First-principles data

crystal, case, theory, remark, result
surface reaction Al(CH3)2Cl* + TiCl4* ⟶ Al(CH3)2Cl2* + TiCl3* on the Al-terminated Al3Ti(110) slab, -, harmonic transition-state theory on r²SCAN+rVV10//rev-vdW-DF2, "the same calculation in rev-vdW-DF2 missed its lab check on barriers; an adsorbate has partly split; close to its periodic image, so may depend on the cell's size", "log10 k_fwd (s⁻¹ per site, unit coverages) at 200 °C -0.4; log10 k_fwd (s⁻¹ per site, unit coverages) at 300 °C 1.8; log10 k_fwd (s⁻¹ per site, unit coverages) at 400 °C 3.4"
acac ligand detachment from Rh(acac)3* to give Rh(acac)2* + acac* on Rh(111) with H preadsorbed at 5.1 × 10¹⁴ atoms/cm², "1.57 nm² cell, acac: acetylacetonate", harmonic transition-state theory on RPBE//rev-vdW-DF2, "DFT didn't follow the whole path; may be too fast, as any rise to the separated fragments isn't counted; the reactant is unbound in this method, so this means little", log10 k_fwd (s⁻¹) at 200 °C 3.5; log10 k_fwd (s⁻¹) at 300 °C 5.3; log10 k_fwd (s⁻¹) at 400 °C 6.5
reaction Ta(Cp)* → Ta(cyclo[CCHCHCHCH])* + H* on Si-terminated TaSi2(10-12), -, harmonic transition-state theory on rev-vdW-DF2, this method missed its lab check on barriers, log10 k_fwd (s⁻¹) at 200 °C -4.1; log10 k_fwd (s⁻¹) at 300 °C -1.2; log10 k_fwd (s⁻¹) at 400 °C 0.8; base-10 logarithm of the per-site reverse rate constant in s⁻¹ at 300 °C and unit coverages 0.7
dissociation of adsorbed C2H5 into adsorbed CH3CH and H on Ir(211), -, harmonic transition-state theory on r²SCAN+rVV10//rev-vdW-DF2, the same calculation in rev-vdW-DF2 missed its lab check on barriers, log10 k_fwd (s⁻¹) at 200 °C 12.6; log10 k_fwd (s⁻¹) at 300 °C 12.7; log10 k_fwd (s⁻¹) at 400 °C 12.8; base-10 logarithm of the per-site reverse rate constant in s⁻¹ at 300 °C and unit coverages 7.0
decomposition of adsorbed cyclo[CH2CH2CHCHCH] to adsorbed cyclopentadiene and an adsorbed hydrogen atom on the Hf/N-terminated (100) face of HfN, -, harmonic transition-state theory on RPBE//rev-vdW-DF2, the program warned about an electronic state, log10 k_fwd (s⁻¹) at 200 °C 4.2; log10 k_fwd (s⁻¹) at 300 °C 5.8; log10 k_fwd (s⁻¹) at 400 °C 7.0; base-10 logarithm of the per-site reverse rate constant in s⁻¹ at 300 °C and unit coverages 4.7
the reaction Mo(C6H6)2* → Mo(C6H6)* + C6H6* on Mo(321), -, harmonic transition-state theory on optB88-vdW//rev-vdW-DF2, the same calculation in rev-vdW-DF2 missed its lab check on barriers; DFT didn't follow the whole path, log10 k_fwd (s⁻¹) at 200 °C 10.5; log10 k_fwd (s⁻¹) at 300 °C 10.7; log10 k_fwd (s⁻¹) at 400 °C 10.9; base-10 logarithm of the per-site reverse rate constant in s⁻¹ at 300 °C and unit coverages 0.8; base-10 logarithm of the reactive sticking coefficient at 300 °C 0.0
NH3* + O* → NH2* + OH* on the Mo/N-terminated β-Mo2N(001) surface, -, harmonic transition-state theory on r²SCAN+rVV10//rev-vdW-DF2, the same calculation in rev-vdW-DF2 missed its lab check on barriers; the program warned about an electronic state; a lower minimum lies just before the saddle, "log10 k_fwd (s⁻¹ per site, unit coverages) at 200 °C 11.4; log10 k_fwd (s⁻¹ per site, unit coverages) at 300 °C 11.4; log10 k_fwd (s⁻¹ per site, unit coverages) at 400 °C 11.4"
SiBr3Cl(ads) → SiBr3(ads) + Cl(ads) on Si-terminated Mo3Si(110), -, harmonic transition-state theory on rev-vdW-DF2, this method missed its lab check on barriers; DFT didn't follow the whole path, log10 k_fwd (s⁻¹) at 200 °C 10.4; log10 k_fwd (s⁻¹) at 300 °C 10.7; log10 k_fwd (s⁻¹) at 400 °C 11.0; base-10 logarithm of the per-site reverse rate constant in s⁻¹ at 300 °C and unit coverages -1.9; base-10 logarithm of the reactive sticking coefficient at 300 °C -1.1
dissociation of adsorbed OC(O)CC(O)CF2O into adsorbed OC(O)CC(O)CFO and F on Cu(111), -, harmonic transition-state theory on optB88-vdW//rev-vdW-DF2, the same calculation in rev-vdW-DF2 missed its lab check on barriers, log10 k_fwd (s⁻¹) at 200 °C 11.7; log10 k_fwd (s⁻¹) at 300 °C 11.9; log10 k_fwd (s⁻¹) at 400 °C 12.0; base-10 logarithm of the per-site reverse rate constant in s⁻¹ at 300 °C and unit coverages 4.7
Mo(OH)Cl4* dissociation to MoOCl4* and H* on Mo/Si-terminated t-MoSi2(110), -, harmonic transition-state theory on r²SCAN+rVV10//rev-vdW-DF2, the same calculation in rev-vdW-DF2 missed its lab check on barriers, log10 k_fwd (s⁻¹) at 200 °C -2.3; log10 k_fwd (s⁻¹) at 300 °C 0.4; log10 k_fwd (s⁻¹) at 400 °C 2.2; base-10 logarithm of the per-site reverse rate constant in s⁻¹ at 300 °C and unit coverages 1.6
reaction cyclo[CH(SiH)CHCHCHCH]* → cyclo[CH(Si)CHCHCHCH]* + H* on Si-terminated C49-TiSi2(021) (axes a < c < b), -, harmonic transition-state theory on rev-vdW-DF2, this method missed its lab check on barriers, log10 k_fwd (s⁻¹) at 200 °C 8.8; log10 k_fwd (s⁻¹) at 300 °C 9.9; log10 k_fwd (s⁻¹) at 400 °C 10.7; base-10 logarithm of the per-site reverse rate constant in s⁻¹ at 300 °C and unit coverages 7.1
the reaction BHOC(CH3)(CHC(CH3)(O))* → BOC(CH3)(CHC(CH3)(O))* + H* on Co(0001), -, harmonic transition-state theory on optB88-vdW//rev-vdW-DF2, the same calculation in rev-vdW-DF2 missed its lab check on barriers, log10 k_fwd (s⁻¹) at 200 °C 10.7; log10 k_fwd (s⁻¹) at 300 °C 11.2; log10 k_fwd (s⁻¹) at 400 °C 11.6; base-10 logarithm of the per-site reverse rate constant in s⁻¹ at 300 °C and unit coverages 11.1
the reaction SiHCl* → SiCl* + H* on Co/Si-terminated CoSi2(110), -, harmonic transition-state theory on r²SCAN+rVV10//rev-vdW-DF2, the same calculation in rev-vdW-DF2 missed its lab check on barriers, log10 k_fwd (s⁻¹) at 200 °C 13.0; log10 k_fwd (s⁻¹) at 300 °C 13.1; log10 k_fwd (s⁻¹) at 400 °C 13.1; base-10 logarithm of the per-site reverse rate constant in s⁻¹ at 300 °C and unit coverages 7.1
loss of one CH3CH(CH2)CH3 ligand from Ta(CH3CH(CH2)CH3)I4* to form TaI4* and CH3CH(CH2)CH3* on aluminum-terminated Al3Ta(110), -, harmonic transition-state theory on rev-vdW-DF2, this method missed its lab check on barriers, log10 k_fwd (s⁻¹) at 200 °C 10.7; log10 k_fwd (s⁻¹) at 300 °C 11.0; log10 k_fwd (s⁻¹) at 400 °C 11.2; base-10 logarithm of the per-site reverse rate constant in s⁻¹ at 300 °C and unit coverages 0.6
the reaction N2* → 2 N* on Ru(0001) precovered with 11.8 O per nm², 1.02 nm² cell, harmonic transition-state theory on RPBE//rev-vdW-DF2, "the reactant is unbound in this method, so this means little", log10 k_fwd (s⁻¹) at 200 °C -24.5; log10 k_fwd (s⁻¹) at 300 °C -18.2; log10 k_fwd (s⁻¹) at 400 °C -13.8
Ta(CH3)(NH)Cl2* dissociation to Ta(CH3)NCl2* + H* over ε-TaN(10-11) with N termination, -, harmonic transition-state theory on r²SCAN+rVV10//rev-vdW-DF2, "the same calculation in rev-vdW-DF2 missed its lab check on barriers; the barrier may be far too high, as the path may not begin at the reactant's lowest pose", log10 k_fwd (s⁻¹) at 200 °C 4.4; log10 k_fwd (s⁻¹) at 300 °C 6.1; log10 k_fwd (s⁻¹) at 400 °C 7.4; base-10 logarithm of the per-site reverse rate constant in s⁻¹ at 300 °C and unit coverages -2.1
decomposition RhF* ⟶ Rh* + F* over Al/Rh-terminated RhAl(110), -, harmonic transition-state theory on RPBE//rev-vdW-DF2, -, log10 k_fwd (s⁻¹) at 200 °C 7.3; log10 k_fwd (s⁻¹) at 300 °C 8.2; log10 k_fwd (s⁻¹) at 400 °C 8.9; base-10 logarithm of the per-site reverse rate constant in s⁻¹ at 300 °C and unit coverages 3.4
the reaction Zn(C2H5)F* → ZnF* + C2H5* on W(110), -, harmonic transition-state theory on RPBE//rev-vdW-DF2, "an adsorbate has partly split; no saddle, as the path falls straight to the products; further bonds break past the saddle", log10 k_fwd (s⁻¹) at 200 °C 5.9; log10 k_fwd (s⁻¹) at 300 °C 6.8; log10 k_fwd (s⁻¹) at 400 °C 7.4
the reaction TiNCl* → TiCl* + N* on N/Ti-terminated TiN(100), -, harmonic transition-state theory on rev-vdW-DF2, this method missed its lab check on barriers, log10 k_fwd (s⁻¹) at 200 °C -21.7; log10 k_fwd (s⁻¹) at 300 °C -15.7; log10 k_fwd (s⁻¹) at 400 °C -11.5; base-10 logarithm of the per-site reverse rate constant in s⁻¹ at 300 °C and unit coverages 10.1
reaction Al(N(CH3)2)(Cp)* → Al(Cp)* + N(CH3)2* on Al-terminated RuAl(100), -, harmonic transition-state theory on RPBE//rev-vdW-DF2, -, log10 k_fwd (s⁻¹) at 200 °C 8.9; log10 k_fwd (s⁻¹) at 300 °C 9.9; log10 k_fwd (s⁻¹) at 400 °C 10.7; base-10 logarithm of the per-site reverse rate constant in s⁻¹ at 300 °C and unit coverages 11.8
reaction ZrCl2* → ZrCl* + Cl* on Si-terminated ZrSi2(021) (axes c < a < b), -, harmonic transition-state theory on RPBE//rev-vdW-DF2, "the barrier may be too low, as DFT didn't follow the whole path", log10 k_fwd (s⁻¹) at 200 °C 6.4; log10 k_fwd (s⁻¹) at 300 °C 7.5; log10 k_fwd (s⁻¹) at 400 °C 8.3; base-10 logarithm of the per-site reverse rate constant in s⁻¹ at 300 °C and unit coverages 7.6
loss of Cl from Al(CH3CH(CH2)CH3)2Cl* to form Al(CH3CH(CH2)CH3)2* + Cl* on the Al3Sc(111) facet with a mixed aluminum–scandium top layer, -, harmonic transition-state theory on r²SCAN+rVV10//rev-vdW-DF2, "the same calculation in rev-vdW-DF2 missed its lab check on barriers; no saddle, as the path falls straight to the products", log10 k_fwd (s⁻¹) at 200 °C 10.5; log10 k_fwd (s⁻¹) at 300 °C 10.8; log10 k_fwd (s⁻¹) at 400 °C 11.1; base-10 logarithm of the per-site reverse rate constant in s⁻¹ at 300 °C and unit coverages 9.5; base-10 logarithm of the reactive sticking coefficient at 300 °C 0.0
reaction C2* → 2 C* on Al-terminated θ-CuAl2(001), -, harmonic transition-state theory on optB88-vdW//rev-vdW-DF2, the same calculation in rev-vdW-DF2 missed its lab check on barriers; the saddle has no imaginary mode on a rigid slab, log10 k_fwd (s⁻¹) at 200 °C -7.1; log10 k_fwd (s⁻¹) at 300 °C -3.6; log10 k_fwd (s⁻¹) at 400 °C -1.0; base-10 logarithm of the per-site reverse rate constant in s⁻¹ at 300 °C and unit coverages -2.4
the reaction CNH2* → CNH* + H* on Co/Si-terminated CoSi(100), -, harmonic transition-state theory on RPBE//rev-vdW-DF2, -, log10 k_fwd (s⁻¹) at 200 °C 6.0; log10 k_fwd (s⁻¹) at 300 °C 7.3; log10 k_fwd (s⁻¹) at 400 °C 8.2; base-10 logarithm of the per-site reverse rate constant in s⁻¹ at 300 °C and unit coverages 2.4